Simulation summary

Ti<sub>2</sub>HfCN<sub>2</sub> (P-3m1), (10-10) face, 10.7 Å slab by r²SCAN -> calculated band gap 0.00 eV
Pb2ZrTiO6 (Pm) by r2SCANh -> calculated widest gap near the Fermi level 3.496 eV, calculated gap between filled and empty levels 3.496 eV
alpha-quartz GeO<sub>2</sub> (P3<sub>1</sub>21), Ga substitutional on Ge, 11.1% Ga doping by GGA-PBEsol (remark: doubtful: this method may have relaxed the cell to another structure than the given one) -> largest spin moment on one atom 0.184 μB
tetragonal TlInTe<sub>2</sub>, (100) face, 12.6 Å slab by HSE06@PBE -> calculated band gap 1.30 eV; vs expt.: bulk TlInTe2 (I4/mcm): band gap 0.86 eV (indirect)
HgP4 (P21/c), neutral Hg vacancy, 40-atom cell by r²SCAN -> mean outward shift of the defect site's first shell of neighbours -0.220 Å, largest shift of a host atom 0.566 Å
AlN (aluminum nitride), (11-20) face, 4.7 Å slab by GGA-PBE -> calculated band gap 2.03 eV; vs expt.: bulk AlN (2H, P63mc): band gap 6.2 eV (direct)
rhombohedral Sb (R-3m), (11-20) face, 8.8 Å slab by GGA-PBE -> work function 4.29 eV; vs expt.: Sb (rhombohedral, R-3m): work function 4.6 eV
Nb<sub>2</sub>CN (R-3m), (10-10) face, 3.6 Å slab by GGA-PBEsol -> work function 3.53 eV
Th<sub>2</sub>SiGe (Pmc2<sub>1</sub>), neutral Ge self-interstitial, simulation box of 32 atoms by r²SCAN -> density of states within about 0.4 eV of the Fermi level 0.594 states/eV per atom
cubic CdSe (F-43m), (110) face, 6.5 Å slab by PBE+D3(BJ) -> electron affinity 4.06 eV; vs expt.: CdSe (hexagonal, P63mc): electron affinity 4.95 eV
scheelite-type ZrSiO<sub>4</sub>, (001) face, 10.6 Å slab by GGA-PBE -> electron affinity 3.37 eV
Ge<sub>2</sub>PbC<sub>3</sub> (P3m1) by TPSS -> density of states within about 0.4 eV of the Fermi level 0.178 states/eV per atom